Computed values

The reaction O-SnBr3* + NH3 → O-SnBr2(NH2)* + HBr (co-reactant's ligand exchange; following O-H* + SnBr4 → O-SnBr3* + HBr; the grafted Sn is bonded to one O of the surface) on hydroxylated α-cristobalite SiO2(101) (single silanols, 4.9 OH/nm²) (simulation cell of area 1.63 nm²) was studied in HSE06-D3(BJ)//r2SCAN+rVV10 with a CCSD(T) cluster correction (remark: not checked against measurements), where its adsorption energy prior to reaction (negative values indicate binding) equals -1.16 eV, its final-state energy with the by-product desorbed, referenced to the isolated reactants equals 0.71 eV, its net energy change for adsorption plus surface reaction, starting from separated reactants and excluding product desorption equals 0.34 eV and its E_des of the gas-phase product equals 0.37 eV.